Calculated properties

## Al5Y3N8 in Cm, #8
PET-OMat-S (machine-learned potential) results
compression modulus: 143 GPa

## ordered Sn0.3Ge0.6Si0.1 in R3m, #160, under biaxial strain of -1% in the (0001) plane
DFT (LDA) results
density of states within about 0.2 eV of the Fermi energy: 0.041 states/eV per atom
strain energy per atom: 2.322 meV/atom
average in-plane stress (σ_xx + σ_yy)/2 (tensile > 0): -1.457 GPa